DFT results

AgIr (space group P4/mmm) was studied in PET-OMat-S (machine-learned potential) (remark: doubtful: the cell and its end members may not have kept one structure), where its energy of mixing from Ir and Ag in the Fm-3m structure equals 556.3 meV/atom.